Calculated properties

## La2CuPd5Ni4 (space group Cmmm)
r²SCAN results
remark: doubtful: the cell and its end members may not have kept one structure
energy of mixing ΔE_mix (reference states: LaPd3Ni2 and LaCu3Ni2, both in space group P6/mmm): -13.12 meV per atom

## MgSnCoF6 (space group P312)
HSE06 results
length of lattice vector a: 5.337 angstrom
lattice constant c: 5.141 angstrom
crystallographic density D_x: 4.137 g cm⁻³
avg. NN distance r_NN: 2.052 angstrom
closest atom–atom distance: 1.997 angstrom

## WRu3Al2 (space group P4/mmm)
PET-OMat-S (machine-learned potential) results
atomic volume: 14 Å3/atom

## Fe2TlS2 (space group I4/mmm), neutral H interstitial, 25-atom supercell, elemental reference states
r2SCAN+SOC results
E_form: 1.1 eV

## TiTaMo4(010) (space group Cmmm), 4.8 Å thin film
r²SCAN results
remark: doubtful
electronic density of states near the Fermi level (within about 0.2 eV): 1.844 states/eV per atom

## Ga2Al3As4Sb (space group Imm2), neutral As-on-Al antisite (site 1 of 3), 30 atoms per supercell
HSE06 results
calculated largest E_g near the Fermi energy: 0.511 eV
calculated energy separation between the highest filled and lowest empty states: 0.511 eV

## Ba2Sr3Ca4 (space group C2/m), neutral native Ba interstitial, 36-atom supercell, elemental reference states
HSE06 results
remark: doubtful: it includes the strain energy of another functional's geometry
E_form: 1.5 eV

## SnPtTa4S12 (space group P-1)
AM05 results
electronic density of states near the Fermi level (within about 0.4 eV): 0.222 states/eV per atom

## Nb2W3Si3C8 (space group P3m1)
HSE06 results
compression modulus: 228 GPa

## LiMgCl2Br (space group P21/m), (100) surface, 12.5 Å film
AM05 results
IP: 7.1 eV

## MnCo2Ge (space group Fm-3m), Pt substituting for Ge, substitution level 1/8
PBEsol results
electronic density of states near the Fermi level (within about 0.4 eV): 0.593 states/eV per atom
spin polarization near the Fermi level: 39.45 %
total magnetization of the cell: 37 μB
highest spin moment of any atom: 2.955 μB

## Pt5Al(101) (space group P4/mmm), 10.8 Å thin film
PBEsol results
electronic density of states near the Fermi level (within about 0.2 eV): 0.961 states/eV per atom

## U2Pt2Sn (space group P4/mbm)
HSE06 results
ΔH_f: -1.1 eV per atom

## Mn5ZnGa2(100) (space group I4/mmm), 9.4 Å thin film
HSE06 results
remark: doubtful: it includes the strain energy of another functional's geometry
surface energy γ: 1.0 J/m^2

## Mg3ZnIn2 (space group P4/mmm), neutral In vacancy, 24-atom supercell, elemental reference states
MS-B86bl results
remark: doubtful: it includes the strain energy of another functional's geometry
E_form: 0.9 eV

## Ca2MgZn4Al3 (space group P-4m2), neutral Zn vacancy (site 2 of 3), 30 atoms per supercell
r²SCAN results
mean radial shift ⟨Δr⟩ of the defect's first neighbours (negative if inward): -0.678 angstrom
maximum host-atom displacement: 0.680 angstrom

## Sr2In3Bi2(100) (space group C2/m), 11.2 Å thin film
r²SCAN results
remark: doubtful: it includes the strain energy of another functional's geometry
surface energy γ: 0.4 J/m^2

## Bi3Sb3S2Te7 (space group P1)
HSE06+D3 results
length of lattice vector a: 4.297 angstrom
lattice parameter b: 10.58 angstrom
lattice constant c: 11.17 angstrom
crystallographic density D_x: 6.664 g cm⁻³
avg. NN distance r_NN: 2.832 angstrom
average spacing between neighboring layers: 10.31 angstrom

## WCo2Ni (space group P4/mmm), neutral W-on-Ni antisite, 32-atom supercell, elemental reference states
PBEsol results
E_form: 1.2 eV

## dinickel silicide(100) (space group P4/nmm), 11.9 Å thin film
r2SCAN+rVV10 results
electron work function: 4.8 eV
measured: Ni2Si (Pnma): work function = 4.94 eV

## D022 VPt3 (space group I4/mmm), Ir substituting for V, 12.5% Ir
r²SCAN results
electronic density of states near the Fermi level (within about 0.4 eV): 0.847 states/eV per atom
spin polarization near the Fermi level: 28.06 %
total magnetization of the cell: 6.208 μB
highest spin moment of any atom: 1.492 μB

## Ca2Pt6Si3 (space group P31m), neutral Ca vacancy, 33-atom cell
PBEsol results
electronic density of states near the Fermi level (within about 0.4 eV): 0.406 states/eV per atom

## AlB2-type HfB2 (space group P6/mmm), W substituting for Hf, 1 in 8
rev-vdW-DF2 results
remark: doubtful: it includes the strain energy of another functional's geometry
energy of substitution: 2.8 eV

## Nb2W3Mo6(100) (space group C2/m), 14.2 Å thin film
rMS-RPBEl results
electron work function: 3.8 eV